First-principles data

Within r2SCAN+rVV10, the reaction Mo(CO)5* + H2 → Mo(CO)5(H2) (which leaves the surface) on a-SiO₂ slab with 4.1 OH per nm² following Mo(CO)₆ → Mo(CO)₅(ads) + CO(g) (slab cell with a surface area of 1.45 nm²) (remark: one patch of a glass that a learned potential made; the slab has a lower form) is found to have a Bader partial charge on the reacting O atom in the transition-state structure of -1.50 e and a Bader partial charge on the reacting Mo atom in the transition-state structure of 1.43 e.